Simulation summary

| Crystal | Space group | Case | Functional | Remark | Arrhenius activation energy at 300 °C of the net-transport (not tracer) diffusivity of Mo (in the basal plane) [eV] | Log10 of the net-transport (not tracer) diffusivity of Mo in cm²/s at 100 °C (in the basal plane) | Log10 of the net-transport (not tracer) diffusivity of Mo in cm²/s at 300 °C (in the basal plane) | Log10 of the net-transport (not tracer) diffusivity of Mo in cm²/s at 400 °C (in the basal plane) |
|---|---|---|---|---|---|---|---|---|
| molybdenum disilicide | I4/mmm, #139 | 0.2 at.% excess Mo | RPBE + transition-state theory with r2SCAN vibrations | the same calculation in r2SCAN missed its lab check on diffusion in compounds; may not be converged with the cell's size; a lower path may exist | 1.18 | -20.8 | -15.2 | -13.7 |